{"compound": "gaseous Si(NMe2)(OH)", "system": "name: (dimethylamido)(hydroxo)silicon", "method": "binary-encounter-Bethe (BEB) theory on G0W0 levels//ωB97X-D3(BJ)", "remark": "not checked against measurements", "total electron-impact ionization cross section at 10 eV [Å²]": 0.327, "total electron-impact ionization cross section at 12 eV [Å²]": 1.02, "total electron-impact ionization cross section at 15 eV [Å²]": 2.35, "total electron-impact ionization cross section at 20 eV [Å²]": 5.33, "total electron-impact ionization cross section at 30 eV [Å²]": 9.63, "total electron-impact ionization cross section at 50 eV [Å²]": 13.1}
{"compound": "near-interfacial oxygen vacancy in the Al2O3/Al0.25Ga0.75N(0001) system", "system": "interface 1 between Al0.25Ga0.75N (Ga face, (0001)) and amorphous Al2O3, 3.1 Å into the Al2O3, 3 Al nearest neighbours", "method": "hybrid DFT (HSE06)", "remark": "one site in one model", "spin-only total magnetic moment of the supercell, charge state +1 [Bohr magnetons]": 1, "minimum Al–Al distance across the vacancy (q = +1) [angstrom]": 3.33, "largest local magnetic moment by Hirshfeld analysis, on Al, charge state +1 [Bohr magnetons]": 0.38}
{"compound": "ditantalum silicide", "space_group": "I4/mcm, no. 140", "system": "unsupported (110) film with a thickness of 0.73 nm, made, [1-1-1] transport at 300 K, 7 atomic layers, two Ta-terminated surfaces with an as-cut outer Ta–Si interlayer distance of 0.75 Å", "method": "PBEsol + non-self-consistent spin-orbit coupling on rescaled r2SCAN geometries", "remark": "not checked against measurements", "G_ball/W (ΔEF = -0.2 eV) [G₀/nm]": 5.63, "G_ball/W (ΔEF = -0.1 eV) [G₀/nm]": 4.36, "G_ball/W (ΔEF = +0.1 eV) [G₀/nm]": 5.08, "G_ball/W (ΔEF = +0.2 eV) [G₀/nm]": 5.12}
{"compound": "gas-phase ligand exchange between TiH2F2 and SiH4 to form TiH3F and SiH3F", "method": "ωB97M-V//ωB97X-D3(BJ)", "κ_Eckart (highest TS, 100 °C)": 1, "κ_Eckart (highest TS, 200 °C)": 1, "κ_Eckart (highest TS, 300 °C)": 1, "κ_Eckart (highest TS, 400 °C)": 1}
{"compound": "monoclinic HfO2", "space_group": "P21/c", "system": "La on Hf's site next to W on Hf's site, charge -1, spin 1, about C1 symmetry", "method": "hybrid DFT (HSE06)", "net spin magnetization summed over all Hf sites [electrons]": 0.07, "net spin magnetization summed over all La sites [electrons]": 0.00, "net spin magnetization summed over all O sites [electrons]": 0.44, "net spin magnetization summed over all W sites [electrons]": 1.49}
{"compound": "Ru(0001)-(2×2)-O (hcp hollow, 1/4 ML)", "system": "gain peak (mostly the rock of CH3 bonded to N) in the infrared difference spectrum (after less before, reacting groups only, field normal to the surface, 20 cm-1 line width) of the step Hf(NMe2)4 → Hf(NMe2)3* + NMe2*, simulation cell of 1.0 nm²", "method": "r2SCAN+rVV10", "remark": "not checked against measurements; the product may have lower forms", "IR intensity gained per cell (single-line equivalent at equal height) [km/mol]": 5.2}
{"compound": "amorphous phase of In-Ga-Zn-O with 3:2:1 cation stoichiometry", "system": "In atom (bonded to 6 O; 3.21 Å from the defect) at an O vacancy holding two H (charge 0; as two H on metals; the missing O was bonded to 2 In and 1 Ga; nearest metals Ga at 2.0 Å, In at 2.0 Å, In at 2.2 Å, Ga at 3.2 Å and Ga at 3.4 Å)", "method": "HSE06 on r2SCAN geometries", "remark": "such values missed their lab check, which had only other elements; a learned potential made the glass", "C_Q(¹¹⁵In) [MHz]": -245}
{"compound": "HZO", "space_group": "Pc, no. 7", "system": "nearest-neighbor V_O–H_i pair, 1Hf+2Zr-coordinated O site (mean 2.11 Å), net spin polarization 1 μB in the -2 charge state and 0 μB in the -3 charge state", "method": "HISS", "remark": "a lower electronic state was found; such barriers missed their lab check, and real ones can be far lower", "height of the crossing point above the initial-state minimum in the configuration coordinate diagram, electron capture at q = -2 [eV]": 0.11, "Marcus-theory energy barrier to electron capture, initial charge -2 [eV]": 0.11}